Computed values

- bare molybdenum (110) substrate, band of the C-O stretch of O bonded to C and two Mo (the highest in wavenumber of 3 such; one mode per cell) at the reacting site after the step Ru(dmbd)(CO)3 → Ru(dmbd)(CO)2* + CO* (dmbd = 2,3-dimethylbutadiene), 1.1 nm² cell: DFT-PBEsol (remark: such values missed their lab check in r2SCAN+rVV10; the product may have lower forms) harmonic frequency ω 1323 1/cm
- antipolar orthorhombic (Pbca) Hf0.5Zr0.5O2 with La on 6.25% of the cation sites and P on 6.25% of the cation sites, stress-free, one quasi-random Hf14Zr14La2P2O64 cell: DFT-r2SCAN (remark: not checked against measurements) computed VBM–CBM gap (counting any defect levels) 4.01 eV
- wurtzite AlN (P63mc), Ca on Al's site next to a vacancy of N, net spin 1 μB at charge -1 and 0 μB at charge -2: DFT-r2SCAN (remark: a lower electronic state was found; such energies were too low in their lab check) vertical defect-to-conduction-band transition energy, initial charge -2 0.93 eV, vertical luminescence energy for valence-band hole capture, initial defect charge -2 3.98 eV
- β-Si3N4, nearest-neighbor Mg_Si–Si_N pair, on the N site with 3 Si neighbours at a mean 1.73 Å, net spin 1 μB at charge 0 and 0 μB at charge -1, in a metastable form at charge 0: DD-r2SCAN + one-dimensional multiphonon theory with HSE06 coupling (remark: it has rearranged away from the named sites; such values missed their lab check badly, and real capture can be far faster) direct multiphonon electron capture cross-section at 300 K, charge state 0 6.6e-24 cm²
- Si, nearest-neighbor Se_Si–Cl_i pair, in its lowest form at each charge: DFT-HSE06 relaxation volume ΔV_rel of the +1 charge state, Fermi energy at the valence band edge 23.0 Å³, relaxation volume (charge state +1, electron reservoir at the CBM) 20.2 Å³, (dE_f/dε_∥)_min over orientations, (001) biaxial strain, tension positive, q = +1, EF = E_VBM -200 meV/%, (dE_f/dε_∥)_max over orientations, (001) biaxial strain, tension positive, q = +1, EF = E_VBM -165 meV/%, rate of change of the formation energy with uniaxial-stress tensile strain along [110], q = +1, Fermi energy at the valence band edge, lowest value over orientations -207 meV/%, max ∂E_form/∂ε for [110] uniaxial stress, tension positive, maximum taken over orientations, charge state q = +1, εF = VBM 20 meV/%
- dissociation of adsorbed AlH(CH3)2 into adsorbed AlH(CH3) and CH3 on I-precovered, Al-terminated θ-CuAl2(001) (6.8 I/nm²), 1.46 nm² cell: harmonic transition-state theory on r2SCAN+rVV10//rev-vdW-DF2 (remark: the same calculation in rev-vdW-DF2 missed its lab check on clean surfaces' barriers; the surface itself rearranges) log10 of the reverse rate constant in s⁻¹ at 300 °C, per site at unit coverages 3.1, log10 γ (reaction probability per gas-phase collision with the surface, no blocking by the layer, 300 °C) -5.2
- amorphous indium gallium zinc oxide with an atomic ratio of In:Ga:Zn = 5:1:6, O atom (bonded to 2 In and 1 Zn at 1.94 to 2.13 Å), defect-free, quenched sample 7: DFT-r2SCAN (remark: such values missed their lab check; a learned potential made the glass) NQCC C_Q for ¹⁷O 4.50 MHz, quadrupole asymmetry parameter η 0.61
- the reaction Ru(CH2CHCHCH2)(PhEt)* → Ru(cyclo[C(CH2CH2)CHCHCHCHCH])(CH2CHCHCH2)* + H* on Ru(10-15) precovered with 5.9 CO per nm², 1.69 nm² cell, PhEt: ethylbenzene: r2SCAN+rVV10//rev-vdW-DF2 (remark: the same calculation in rev-vdW-DF2 missed its lab check on clean surfaces' barriers; an adsorbed state may be short-lived) intrinsic activation energy of the surface step, from the adsorbed reactant 1.07 eV
- ZnGaInO4 (P2/m, No. 10), nearest-neighbor N_O–Sn_In pair, with its cations ordered, on the In site with 6 O neighbours at a mean 2.19 Å and the O site with 1 Ga + 3 In neighbours at a mean 2.15 Å, net spin 1 μB at charge +1 and 0 μB at charge 0: HSE06 + one-dimensional multiphonon theory (remark: the pair isn't bound at some charges; such values missed their lab check badly, and real capture can be far faster) direct multiphonon-emission cross section for valence-band hole capture at 300 K, q = 0 6.4e-15 cm², direct multiphonon-emission cross section for valence-band hole capture at 150 K, q = 0 1e-14 cm², direct multiphonon-emission cross section for valence-band hole capture at 450 K, q = 0 4.5e-15 cm², Cp (300 K, direct multiphonon capture, defect charge q = 0 before capture) 5.2e-08 cm³/s, thermal activation energy of σp near 300 K, hole capture by the defect in charge state 0 -0.02 eV
- Ga-Zn-O in the amorphous phase (Ga:Zn at. ratio 1:2), H atom (of a hydroxyl; nearest O at 1.038 and 1.42 Å; its O has Zn at 1.92 Å (which has 4 O), Zn at 2.01 Å (4 O), Zn at 2.09 Å (5 O)) at interstitial H (charge -1; as a hydroxyl; nearest metals Zn at 2.2 Å, Zn at 2.4 Å, Zn at 2.4 Å, Zn at 2.5 Å and Zn at 2.6 Å): LAK on r2SCAN geometries (remark: such values missed their lab check, which had only other elements; a learned potential made the glass; metals trap two of the electrons, and in HSE06 such forms are almost never as stable as charge +1; includes a lasting rearrangement of the glass) nuclear quadrupole coupling constant C_Q of ²H 0.112 MHz, quadrupole asymmetry parameter η 0.20
- GaF3(01-12) at its sixfold site, reaction Ga(OCH3)* + F* + CH3OH(g) → Ga(OCH3)2* + HF(g) at a top Ga atom (originally bonded to 6 F), 2.01 nm² cell: r2SCAN+rVV10 (remark: not checked against measurements; a state may be metastable) reaction energy ΔE for taking up the ligand -0.03 eV
- [Co(C6H15NO3)(H2O)2]2+ (solvent: water), distorted octahedral, quartet, ligand bound by 3 alcohol OH and 1 amine N, protonated at coordinated alcohol O ×3; ligand, in any protonation state: triethanolamine: B3LYP-D4/C-PCM with no outer waters distance from the most positive H to its bonded O atom 0.971 angstrom, ZPVE 722.5 kJ/mol, co-ordination number of the cobalt centre 6
- sapphire (Al2O3), nearest-neighbor Ga_Al–V_Al pair, charge 0, spin 3/2, about C1 symmetry, nucleus: O with 3 Al at 1.87 to 1.94 Å, 3.23 Å from the atom with the most spin: DFT-HSE06 (remark: a state with opposed spins is lower; the ground state is unsure) isotropic ¹⁷O hyperfine constant A_iso -16.3 MHz, ¹⁷O anisotropic HFCC A_aniso (A∥ = A_iso + 2A_aniso) -40.6 MHz, CQ(¹⁷O) -13.1 MHz, η 0.22, atomic spin population (Voronoi partitioning) 0.783 electrons, atomic s spin population ρs (PAW sphere) 0.012 electrons
- 4H-SiC, nearest-neighbor As_Si–S_C pair, 4H polytype, charge +1, C3v symmetry: DFT-r2SCAN average distance between the defect S atom and 3 neighboring Si atoms 2.140 angstrom, net μ_spin 0 Bohr magnetons
- reaction Rh(hfac)(CO)2(g) + 1/2 N2H4(g) → Rh(s) + 2 CF3CHO(g) + HCN(g) + 2 CO(g), hfac: hexafluoroacetylacetonate: ωB97M-V with measured sublimation enthalpies (remark: this method missed its lab check) ΔrH(298 K) 1.68 eV
- a-HfO2 with F coverage of 6.7 nm⁻², surface Hf atom (bonded to 5 O and F, and to O of the adsorbate; 3.9 Å below the adsorbate-free surface's top heavy atom; one of 2 alike) beside adsorbed atomic O, coverage 0.84 per nm²: r2SCAN ΔSCF on r2SCAN+rVV10 geometries (remark: its lab check passed, but had no case like this; one small patch, and a learned potential made the glass; the surface is metastable, as it has a lower form; a bond of the surface opens; less sure for a transition metal in a compound) ΔBE(Hf 4f7/2) vs. the substrate peak 0.48 eV, Hf 4f7/2 BE shift from the substrate line (initial-state part only) 0.45 eV, final-state contribution to the Hf 4f7/2 core-level shift relative to the substrate peak 0.03 eV
- a-SiO2 terminated by OH at an areal density of 4.1 nm⁻², gain peak (mostly the antisymmetric C-H stretch of CH3 bonded to O) in the infrared difference spectrum (after less before, reacting groups only, field normal to the surface, 20 cm-1 line width) of the step O-H* + Si(nPr)(OMe)3 → O-Si(OMe)3* + C3H8, 1.5 nm² cell: r2SCAN+rVV10 (remark: not checked against measurements; one small patch, and a learned potential made the glass; the product may have lower forms) ΔIIR gained per cell (equal-height single line) 22 km/mol
- Si-doped InAlP2 (P4̅m2), 6.25% Si_P, 1.4×10²¹ cm⁻³, ordered alloy, periodic array of neutral dopants, at the undoped r2SCAN lattice, no spin-orbit coupling: LAK on r2SCAN geometries (remark: not checked against measurements) shift of the lowest minority-spin VBM-derived level upon doping -0.305 eV, VBM spectral weight in the lowest of its split levels (minority spin) 18 %, doping-induced shift of the second-lowest level of the split valence band edge (minority spin) 0.232 eV, spectral weight of the second-lowest VBM-derived level (minority spin) 43 %, third-lowest split VBM level, shift on doping, minority spin 0.578 eV, spectral weight, third-lowest split VBM level, minority spin 30 %
- lone niobium adatom on monolayer MoTe2: HSE06+D3(BJ)//r2SCAN+rVV10 (remark: the same calculation in r2SCAN+rVV10 missed its lab check on metal adatoms; the adatom is metastable, as it's lower once it enters or rearranges the surface) Ead, free-atom reference (negative for exothermic adsorption) -2.478 eV
- interstitial C near the interface of SiO2 on 4H-SiC(1-100), 0.6 Å into the amorphous SiO2 from interface 2, bonded to 1 C + 1 O at charge +2, bonded to 1 C + 2 Si at charge -2: DFT-HSE06 (remark: one site in one model; this method missed its lab check) E(+2/+1) − EV in terms of the 4H-SiC valence band edge 0.39 eV, +2/+1 charge-transition level with respect to the 4H-SiC CBM, positive below it 2.75 eV, E(+2/+1) − EV, with EV of amorphous SiO2 2.87 eV, trap depth below the conduction band of amorphous SiO2, +2/+1 transition 4.60 eV, E(+1/0) − EV in terms of the 4H-SiC valence band edge 1.57 eV, +1/0 charge-transition level with respect to the 4H-SiC CBM, positive below it 1.56 eV
- SiHCl3* → SiHCl2* + Cl* on Si-terminated CoSi2(111) with 16.1 Si/nm² preadsorbed, 1.12 nm² cell: optB88-vdW//rev-vdW-DF2 (remark: the same calculation in rev-vdW-DF2 missed its lab check on clean surfaces' barriers) intrinsic activation energy of the surface step, from the adsorbed reactant 0.64 eV, reverse reaction barrier with respect to separately adsorbed products 1.48 eV, transition-state level on the energy profile, with the gas-phase reactant as zero 0.17 eV
- Si0.5Ge0.5(100)-(2×1), with one H on each dimer atom, then modified (added O: 1.6 per nm²), recoil ejection of SiH from the surface, kick along the outward normal to the group SiH as a whole, which has 2 Si-Ge and 1 Si-O bonds to the surface and whose Si lies 1.36 Å below the highest atom, 1.22 nm² cell at 0 K, one trajectory after a recoil of 11.69 eV: r2SCAN molecular dynamics upward displacement of the SiH after 73.93 fs 3.50 angstrom, upward displacement of the SiH after 94.84 fs 4.01 angstrom
- bulk ZnF2 (P42/mnm), etch reaction ZnF2(s) + en(g) → ZnF2(en)(g) (en = ethylenediamine): r2SCAN+rVV10 net reaction energy per atom removed 1.13 eV
- TaN(100) (cubic, clean, distorted), surface Ta atom (bonded to 5 N, and to N of the adsorbate; 0.4 Å below the adsorbate-free surface's top heavy atom; one of 2 alike) beside intact adsorbed W(NtBu)2(NMe2)2, coverage 0.65 per nm²: RPBE ΔSCF on r2SCAN+rVV10 geometries (remark: its lab check passed, but had no case like this; the thin slab distorts; the surface is metastable, as it has a lower form; the slab is probably too thin, so it may be 0.4 eV off; its calibration, in a metal, may not carry over; at best metastable, as a reacted form is lower; a bond of the surface opens) Ta 4f7/2 core-level binding energy (CLBE, Fermi-level reference, aligned to one measured peak) 23.73 eV